With optB88-vdW on rev-vdW-DF2 geometries, we obtain for an ordered monolayer of the thiol C11H24S (R-SH → RS* + ½ H2, R = undecyl) on bare Cu(100) (3.94 molecules per nm², 1 per cell) (remark: not checked against measurements; without the metal adatoms that real thiolates bind) a reaction energy per molecule (from the uncoated surface and the gas, negative if favourable) of -2.61 eV.
With optB88-vdW on rev-vdW-DF2 geometries, we obtain for an ordered monolayer of the carboxylic acid C12H24O2 (R-COOH → RCOO* + ½ H2, R = undecyl) on (0001) face of bare cobalt (molecular coverage 5.44 nm⁻², 2 per periodic cell) (remark: not checked against measurements) a reaction energy per molecule (from the uncoated surface and the gas, negative if favourable) of -2.34 eV.
Calculations on an ordered monolayer of the phosphonic acid C8H19O3P (R-PO(OH)2 → RPO3* + H2, R = octyl) on (110) face of bare tungsten (molecular coverage 4.04 nm⁻², 2 per periodic cell) with r2SCAN+rVV10 on rev-vdW-DF2 geometries (remark: not checked against measurements) yield a reaction energy per molecule (from the uncoated surface and the gas, negative if favourable) of -4.11 eV and a work function of the uncoated surface of 5.02 eV.
With BEEF-vdW on rev-vdW-DF2 geometries, we obtain for an ordered monolayer of the phosphonic acid C4H11O3P (R-PO(OH)2 → RPO3H* + H*, R = butyl, H* on a surface anion) on bare m-HfO2(001) surface (molecular coverage 3.79 nm⁻², 1 per periodic cell) (remark: not checked against measurements; includes a rearrangement of the surface) a reaction energy per molecule (from the uncoated surface and the gas, negative if favourable) of -2.76 eV.